Calculated properties

Formula	Space group	Method	Bulk modulus B [GPa]
Y2Al3GaN6	P1	PET-OMat-S (machine-learned potential)	159
Hf4Si4P2ICl	I4mm, no. 107	PET-OMat-S (machine-learned potential)	102